With PET-MAD-S 1.6 (machine-learned potential), we obtain for TaNb4P5 (space group P-6m2) (+1% biaxial strain in the (0001) plane) a strain energy of 2.756 meV per atom and a direction-averaged in-plane stress σ$_{ip}$ (positive for tension) of 2.743 GPa.